| formula | space group | system | functional | computed largest Eg near the Fermi energy [eV] | computed energy gap between occupied and unoccupied states [eV] |
|---|---|---|---|---|---|
| AgHg2I5 | P1, no. 1 | neutral antisite Hg on the I sublattice (site 4 of 5), 32-atom cell | MS0 | 0.736 | 0.000 |
| PbCd3S3Se | Cm, no. 8 | - | TPSSh | 1.285 | 1.285 |